First-principles data

TcPbO3 in Imma | r²SCAN | E_form -1.51 eV per atom
tetradymite Bi14Te13S8 in R-3 | HSE06+D3 | theoretical energy band gap 0.59 eV
ZnCd2Hg2Te5(10-1) surface in C2 | r²SCAN+rVV10 | surface energy per unit area 0.37 J/m²
FeZr4N2 in Cmcm | r²SCAN | largest local moment 1.82 μB | magnetization 0.00 T | Fermi-level spin polarization magnitude 0.00 % | E(lowest non-FM order) − E(FM) -21 meV per magnetic atom